formula  space group  case  method  bulk modulus [GPa]
LaH2Cl  R-3m, #166  -  r2SCAN+D3(BJ)  36
Ca2MgRu2  Immm  -  GGA-PBEsol  76
InAl4N2P3  R3m, #160  -  SevenNet-0 (machine-learned potential)  96
Ta4RhNi  I422, #97  -  r²SCAN  235
Mg3TaAu4  P4/mmm, #123  -  r²SCAN  113
Ca3YNP2  Immm, #71  -  r²SCAN  73
PtNi2Sn4  R-3m, #166  -  SevenNet-l3i5 (machine-learned potential)  100
Pb5HgSe3Te3  P3m1  -  GFN1-xTB (tight binding)  90
TiMoCo4Ag2  P-4m2, #115  -  MACE-MPA-0 (machine-learned potential)  161
VWAs2  Pmc21  -  GGA-PBEsol  180
In8N3As4P  P3m1  -  PET-OMAD-S (machine-learned potential)  70
ReMoP2  P63/mmc  -  HSE  265
TiFeCoGe  F-43m  on the lattice of CrFeCoGe  GGA-PBEsol  281
Pb2Ge3HgTe6  C2/m, #12  -  PET-OMAD-S (machine-learned potential)  48
CoNi2  Cmcm  -  r²SCAN  218
SrGeH6  R-3m, #166  -  HSE  40